At the PBEsol level, the (10-10) surface of Sr3RhIn3Sn2 (P-62m) (6.7 Å film) shows an electronic density of states near the Fermi level (within about 0.2 eV) of 1.144 states/eV per atom.
At the HSE06 level, the point defect v_S (q = 0) in orthorhombic Pt3Cs2S4 (Fmmm) (36-atom supercell) shows a theoretical largest gap near EF of 2.132 eV and a theoretical energy gap between occupied and unoccupied states of 2.132 eV.
At the HSE06 level, an orthorhombic Ru5V3(100) slab (Pbam) (5.2 Å thin film) (remark: doubtful: it includes the strain energy of another functional's geometry) shows a surface energy per unit area of 3.38 J/m2.
At the r2SCAN level, a neutral Nb-on-Sn antisite (next to 1 Hf, 4 Nb and 4 Zr) in HfZrNb2Sn2 (I4mm) (30-atom cell, from the pure elements) shows an energy of formation of 3.06 eV.
According to HSE03, an orthorhombic NiCoSi(110) slab (Pnma) (8.8 Å thin film) (remark: doubtful: it includes the strain energy of another functional's geometry) has a surface energy per unit area of 0.68 J/m2.
At the PBEsol level, tetragonal Rh5Y4Mg (P4/mmm) shows an electronic density of states near the Fermi level (within about 0.4 eV) of 0.427 states/eV per atom.
At the r2SCAN level, Ga2Te2Se (Cc) shows an enthalpy of formation of -0.50 eV/atom.
At the r2SCAN level, a rhombohedral Sr2NH(10-10) slab (R-3m) (6.5 Å thin film) shows a surface energy per unit area of 1.12 J/m2.
According to r2SCAN, a neutral Nb-on-Hf antisite (site 5 of 5) in TiHf5NbC7 (Cm) (42-atom cell, from the pure elements) has an energy of formation of 0.55 eV.
At the HSE06 level, the (010) surface of SrPtCuAl5 (Imm2) (10.9 Å film) shows a theoretical band-gap energy of 0.00 eV.
According to HSE06, Na substituting for Ba (20-fold site) in orthorhombic Ba2SiO4 (Pnma) (1 in 8) has a theoretical largest gap near EF of 5.263 eV, a theoretical energy gap between occupied and unoccupied states of 0.293 eV, a total magnetic moment per cell of 1 μ_B and a largest local magnetic moment (spin contribution) of 0.506 μ_B.
At the r2SCAN level, monoclinic MnCu4Te2Se2 (C2) shows a density of 6.250 g/cc, a nearest-neighbor distance averaged over all atoms of 2.455 angstrom, a lattice parameter a of 12.85 angstrom, a unit cell dimension b of 5.742 angstrom, a unit cell dimension c of 5.742 angstrom and a lattice parameter β (conventional cell) of 115.1 °.